Simulation summary

Compound; Symmetry; Case; Method; Theoretical band gap [eV]
K₄CdP₂; R-3m, #166; -; N12-SX; 1.63
Y4Ag3Zn; P4/mmm; (110) surface, 10.1 Å film; HISS; 0.00
Rh4Ni; Immm; -; r2SCAN; 0.00
KNO₂ (010); P2₁/c, #14; d_slab = 9.5 Å; HSE06; 4.26